First-principles data

compound  functional  remark  reaction free energy at 400 °C with each gas at 1 bar [eV]
reaction 2 CoCp2(g) + 5/2 [Al(N(CH3)2)3]2(g) + 5/2 H2(g) → Co2Al5(s) + 15 CH3NCH2(g) + 10 C2H4(g)  optB88-vdW//rev-vdW-DF2  this method missed its lab check, putting depositions too far uphill  0.09